HSE06 predicts that PbThF6 (space group P-6) has a theoretical energy gap of 7.1 eV.
r2SCAN predicts that OsHfGe (space group No. 62) has a magnetization M of 0.0 μ_B/atom.